Simulation summary

We ran RPBE on Be diffusion along the coincidence interface of Rh(111) with Ti-terminated TiN(111) (matched at 16:13 surface cells, rotated by 13.9°, TiN strained by -0.4% and -0.4%) (remark: the same calculation in r2SCAN missed its lab check; an idealized interface) and found that its excess energy of Be on a substitutional site over the most favorable Be configuration there is 0.00 eV and its Be interstitial(cy) energy relative to the Be ground-state configuration there is 0.90 eV.